Calculations on a sheet of W2MoS4Te2 [Cm] (2 layers) with HSE06+D3 (remark: doubtful) yield a conduction band minimum below the vacuum level of 3.1 eV.

Calculations on a 2D sheet of HfSeH2 [R-3m, No. 166] (1 ML) with r2SCAN+rVV10 yield a conduction band minimum below the vacuum level of 4.7 eV.

With HSE12, we obtain for a 2D sheet of NbSe2I2 [C2/m, No. 12] (1 ML) a conduction band minimum below the vacuum level of 3.7 eV.

With LDA, we obtain for a sheet of Pt4S3Se3Te2 [Cm] (1 layer) (remark: doubtful) a conduction band minimum below the vacuum level of 5.4 eV.

Calculations on a (0 0 1)-oriented indium orthovanadate-V surface (t_film = 4.9 Å) with PBEsol+U yield a conduction band minimum below the vacuum level of 5.2 eV.

Calculations on the (010) surface of HgZn2O3 [Fdd2] (5.1 Å film) with PBEsol yield a conduction band minimum below the vacuum level of 4.1 eV.

In experiments on SnS2 (P-3m1), the electron affinity is 4.16 eV (single crystal, 300 K, slight surface contamination, possible band bending, XPS and IPES). With HSE06@PBE, we obtain for a 2D sheet of 2H-tin(IV) sulfide [P-3m1, No. 164] (1 ML) a conduction band minimum below the vacuum level of 4.9 eV.

With HSE06, we obtain for a (0 1 0)-oriented FrZnI3 surface [Cmc2_1, No. 36] (t_film = 14.7 Å) a conduction band minimum below the vacuum level of 2.4 eV.

Calculations on the (010) surface of Hg2Zn3S4Se [Cm] (7.9 Å film) with HISS yield a conduction band minimum below the vacuum level of 3.9 eV.

With PBEsol, we obtain for the (100) surface of Ga5PAs4 [I-4m2] (4.0 Å film) a conduction band minimum below the vacuum level of 3.7 eV.

With HSE06, we obtain for a (0 0 1)-oriented PtBiS surface [P2_13, No. 198] (t_film = 12.6 Å) (remark: doubtful) a conduction band minimum below the vacuum level of 4.6 eV.

With LDA, we obtain for a (11-20)-oriented SrMg2As2 surface [P-3m1, No. 164] (t_film = 4.4 Å) a conduction band minimum below the vacuum level of 3.2 eV.